DFT results

revTPSS predicts that Si (silicon) (remark: the same as without the splitting, since it has no polar mode) has a highest zone-center phonon frequency with LO-TO splitting of 513 cm-1. As measured, it has a zone-centre LO phonon of 520 cm⁻¹ (single crystal, wafer substrate, Raman).
r2SCAN+rVV10 gives kyawthuite (bismuth antimonate) (space group C2/c, No. 15) a highest zone-center phonon frequency with LO-TO splitting of 776 cm-1.